{"compound": "orthorhombic Pd₃K₂Se₄", "space_group": "No. 70", "system": "temperature: 300", "method": "Boltzmann equation in PET-MAD, on a structure that the potential relaxed and DFT didn't", "average κL at 300 K (MLIP, BTE) [W m-1 K-1]": 0.72, "lattice thermal conductivity (LTC) along the highest-LTC direction, MLFF-based BTE, 300 K [W m-1 K-1]": 0.97, "min. principal κL (300 K, BTE, MLIP) [W m-1 K-1]": 0.27, "lattice thermal conductivity anisotropy ratio κ_max/κ_min at 300 K (BTE, machine-learned potential)": 3.54, "mean lattice contribution to the thermal conductivity at 300 K with all elements monoisotopic (Boltzmann equation, machine-learnt potential) [W m-1 K-1]": 0.73, "average phonon linewidth-to-frequency ratio at 300 K from the Boltzmann transport equation with a machine-learned interatomic potential [%]": 3.8}